Calculated properties

Formula & Symmetry & System & Functional & Ionization potential [eV] & experimental value \\
\hline
GaAlO3 & - & (100) film, about 12 Å thick (on the ordered crystal's own axes) & BLYP & 6.65 & - \\
GaAlN₂ & - & (11-20) film, approximately 8 Å thick & HSE06@PBE & 6.59 & - \\
In2Si2O7 & C2/m & (110) surface, 15.6 Å film & PBE0@PBE & 9.06 & - \\
monoclinic Al₂In₂BP₅ & Cm, #8 & (010) face, 7.7 Å thick film & HSE06@PBE & 5.86 & - \\
cubic MgO & Fm3̄m, #225 & (110) face, 7.4 Å thick film & RPBE+D3 & 4.49 & MgO (Fm-3m): ionisation energy = 6.7 eV (MIES) \\
tetragonal Pb₂SSe & P4mm, #99 & (110) face, 15.3 Å thick film & DFT-LDA & 4.82 & - \\
orthorhombic Zn₂NCl & Pna2₁, #33 & (010) face, 10.9 Å thick film & HSE06 hybrid DFT & 7.02 & - \\
orthorhombic SrBiO₂Br & Cmcm, #63 & (100) face, 8.8 Å thick film & DFT (PBE) & 5.69 & - \\
corundum-type In2O3 & R-3c & (0001) surface, 7.3 Å film & DFT (PBE) & 6.67 & In2O3 (Ia-3): ionisation energy = 8.15 eV \\
monoclinic ScAlO₃ & C2/m, #12 & (100) face, 6.2 Å thick film & DFT (PBEsol) & 6.63 & - \\
KCl & - & (110) film, about 11 Å thick & r2SCAN meta-GGA & 6.05 & - \\
YAlN2 & P3m1 & (11-20) surface, 3.5 Å film & DFT (PBE) & 3.65 & - \\
romarchite (SnO) & - & sheet, 1-layer & PBE+D3(BJ) & 5.44 & SnO (P4/nmm): ionisation energy = 4.65 eV (film, p-type, measured in air, photoelectron spectroscopy in air) \\
trigonal ScAlN₂ & P3m1, #156 & (112̄0) face, 6.7 Å thick film & DFT (PBE) & 4.36 & - \\
Ge-I & - & (111) face, slab thickness 13.1 Å, H-passivated & r2SCAN meta-GGA & 4.54 & - \\
zinc blende SnGe & - & (110) face, slab thickness 6.6 Å, H-passivated & DFT (PBE) & 4.67 & - \\